Computed values

When Al–acac cleavage in Al(N(CH3)2)2(acac)* yielding Al(N(CH3)2)2* + acac* on the Al/Co-terminated CoAl(110) slab (acac: acetylacetonate) is calculated with harmonic transition-state theory on optB88-vdW//rev-vdW-DF2 (remark: the same calculation in rev-vdW-DF2 missed its lab check on barriers), the log10 of the forward rate constant in s⁻¹ (200 °C) is 5.2, the log10 of the forward rate constant in s⁻¹ (300 °C) is 6.8, the log10 of the forward rate constant in s⁻¹ (400 °C) is 7.9, the log10 of the backward rate constant in s⁻¹ (300 °C, per site at unit coverages) is 10.1 and the log10 of the reaction probability per collision from the gas (300 °C) is 0.0.

We ran RPBE//r2SCAN+rVV10 on hexafluoroacetylacetone (enol) adsorbed on clean Ru(0001) (1.01 nm² supercell) (remark: not checked against measurements) and found that its molecular adsorption energy (negative if bound) is 0.00 eV.

We ran transition-state theory on optB88-vdW//r2SCAN+rVV10 on (1-ethyl-1,4-cyclohexadiene)(ethylbenzene)ruthenium adsorbed on a full inhibitor layer of (dimethylamino)trimethylsilane (bound by SiMe3(NMe2) + H* → SiC3H9* + C2H7N; 2.8 per nm²) on amorphous SiO2 with 4.1 OH per 100 Å² of surface (cell footprint 1.45 nm², gas pressure set to 10 Pa) (remark: not checked against measurements; crowded by its periodic images; one patch of a glass that a learned potential made; the slab has a lower form; with estimated vibrations) and found that its log10 of the equilibrium fractional coverage by the intact molecule, ignoring reactions (250 °C) is -7.3.

We ran PBEsol ΔSCF on r2SCAN+rVV10 geometries on a C atom (bonded to H, 2 C and Ru; one of 4 alike) of intact adsorbed (benzene)(1,3-cyclohexadiene)ruthenium on clean Mo(110) (at a coverage of 0.89/nm²) (remark: its lab check passed, but had no case like this; partly dissociated, with a bond stretched by over 18%) and found that its core-level C 1s binding energy (from the Fermi level, calibrated to one measured line) is 284.61 eV.

When the Vac_O-Vac_O associate in monoclinic Ga2O3 (3-fold Ga-coordinated O site (mean distance 1.91 Å) and 3-fold Ga-coordinated O site (mean distance 1.87 Å), total magnetic moment 1 μB for q = +1 and 0 μB for q = 0, metastable configuration for q = 0) is calculated with DD-r2SCAN (remark: one charge is never the lowest (negative U)), the mass-weighted displacement ΔQ between the charge states (+1/0) is 6.36 amu^½ Å and the largest displacement of an atom between the charge states (+1/0) is 0.69 Å.

When AlCl3 on the Si(100)-(2×1):Br surface, one Br on every dimer atom (molecularly adsorbed at 0.85 per nm²) is calculated with ωB97M-V//r2SCAN+rVV10 (remark: not checked against measurements; counts from the monomer, though the vapour can be largely dimers), the adsorption energy (negative if bound) is -0.55 eV.

We ran r2SCAN on an O atom (bonded to 3 In and 1 Zn; 2.86 Å from the defect) at an O vacancy holding one H (charge -1; as H on metal; the missing O was bonded to 2 In and 2 Zn; nearest metals Zn at 1.8 Å, In at 2.1 Å, Zn at 2.1 Å, In at 2.4 Å and Ga at 3.3 Å) in amorphous InGaZnO4 quenched at 270 K/ps (remark: such values missed their lab check; a learned potential made the glass; it may ionize in a larger cell; metals trap two of the electrons, and in HSE06 such forms are almost never as stable as charge +1) and found that its quadrupole coupling C_Q of ¹⁷O is -1.43 MHz and its field-gradient asymmetry η is 0.42.

When the reaction O-H* + Ru(tmm)(CO)3 → O-Ru(CO)3(tmm·H)* (Ru(tmm)(CO)3 = tricarbonyl(trimethylenemethane)ruthenium) at a full inhibitor layer of 3-hexyne (bound by hexyne + H* → C6H11*; 3.0 per nm²) on hydroxylated monoclinic ZrO2(-111), with 4.5 bridging OH per nm² (1.33 nm² cell) is calculated with r2SCAN+rVV10 (remark: not checked against measurements), the reaction energy (from the separated reactants to the adsorbed products) is 2.37 eV.

We ran LDA on antipolar orthorhombic (Pbca) HfO2 (clamped to the polar phase's (111) plane at -1% biaxial strain, in its own lowest orientation) (remark: not checked against measurements) and found that its shortest edge of the pseudocubic cell is 4.939 Å, its middle edge of the pseudocubic cell is 4.983 Å and its longest edge of the pseudocubic cell is 5.159 Å.

We ran transition-state theory on r2SCAN+rVV10 (no better than guessing on published processes) on the initial uptake of tetrakis(dimethylamido)hafnium after the inhibitor 3-hexyne (100 Pa; a full layer wherever it stays) on bare W(110) versus hydroxylated monoclinic ZrO2(-111), with 4.5 bridging OH per nm² (precursor at 10 Pa) (remark: this method missed its lab check on sticking probabilities; first steps on ideal surfaces, not a film's selectivity; this approach missed its lab check on selectivity; uptake on W(110) is rough; uptake on ZrO2 is rough) and found that its log10 of the uptake rate on W(110) over that on ZrO2 (150 °C) is -22.1, its log10 of the uptake rate on W(110) over that on ZrO2 (250 °C) is -19.9 and its log10 of the uptake rate on W(110) over that on ZrO2 (350 °C) is -18.4.

We ran transition-state theory on HSE06-D3(BJ)//r2SCAN+rVV10 on the reaction O-H* + WCl5 → O-WCl4* + HCl at a full inhibitor layer of aniline (bound by aniline + OH* → C6H6N* + H2O; 4.5 per nm²) on amorphous Al2O3 with 7.2 OH per 100 Å² of surface (cell footprint 1.11 nm², gas pressure set to 10 Pa) (remark: not checked against measurements; from a constrained structure, not a true saddle; its electronic state is in doubt; one patch of a glass that a learned potential made; the final products' energy is unknown; the slab has a lower form; with estimated vibrations) and found that its log10 of the net rate per site in s⁻¹, ignoring competing reactions (250 °C) is -25.7, its log10 of the net rate per site in s⁻¹, ignoring competing reactions (400 °C) is -20.1 and its log10 of the net rate per site in s⁻¹, ignoring competing reactions (550 °C) is -16.5.

We ran HSE06 ΔSCF on r2SCAN+rVV10 geometries on a C atom (in CH3; bonded to 3 H, and to Si of the surface; one of 2 alike) of reacted AlMe2Cl (split into Al (on N), 2 × CH3 (on Si) and Cl (on Si)) on bare (0001) β-Si3N4 (at a coverage of 0.67/nm²) (remark: its lab check passed, but had no case like this; the surface is metastable, as it has a lower form; other products may be lower) and found that its core-level C 1s binding energy (from the vacuum level of the adsorbate-free surface, calibrated to one measured line) is 289.39 eV.